First-principles data

vdW-DF-cx gives the rock-salt TaC (110) surface (film thickness 6.3 Å) a density of states within about 0.2 eV of the Fermi energy of 0.401 states/eV per atom.
r2SCAN gives a (001)-oriented film of CoRu (~12 Å thick) a density of states within about 0.2 eV of the Fermi energy of 1.258 states/eV per atom, a spin polarization ratio near the Fermi energy of -7.20 % and a max. atomic spin moment ms of 1.852 μ_B.
RPBE predicts that a 2D sheet of CdI2-type FeBr2 (2L) has a density of states within about 0.2 eV of the Fermi energy of 0.858 states/eV per atom, a spin polarization ratio near the Fermi energy of -100 % and a max. atomic spin moment ms of 3.402 μ_B.
PBEsol predicts that NiAgCu2 in P21/m has a density of states within about 0.2 eV of the Fermi energy of 0.528 states/eV per atom.